{"formula": "(110)-oriented V2MoMn surface", "sg": "F-43m, cubic", "case": "4.2 Å thick film", "xc": "WC", "calculated band gap [eV]": 0.00}
{"formula": "(010)-oriented brookite titanium(IV) oxide surface", "sg": "Pbca, orthorhombic", "case": "13.8 Å thick film", "xc": "DFT-HSE06", "calculated band gap [eV]": 3.84, "expt.": "bulk TiO2 (brookite, Pbca): band gap = 3.14 eV"}
{"formula": "(110)-oriented monoclinic aluminum orthoniobate surface", "case": "10.7 Å thick film", "xc": "DFT-HSE06", "calculated band gap [eV]": 5.04}
{"formula": "BaGaAlTe4", "case": "(100) thin film, around 8 Å in thickness, indices relative to the ordered structure's axes", "xc": "DFT (LDA)", "calculated band gap [eV]": 1.53}
{"formula": "In4AlP2Sb3", "sg": "C2, monoclinic", "xc": "DFT-HSE06", "calculated band gap [eV]": 0.90}
{"formula": "ordered HfAs0.5P0.5", "sg": "R3m, rhombohedral", "xc": "DFT (LDA)", "calculated band gap [eV]": 0.00}
{"formula": "Co2ZnSi", "sg": "Cmmm, orthorhombic", "xc": "TM", "calculated band gap [eV]": 0.00}
{"formula": "CdMn2Br6", "sg": "P-31m, trigonal", "case": "nanosheet, layer count 2", "xc": "DFT-HSE06", "calculated band gap [eV]": 4.12}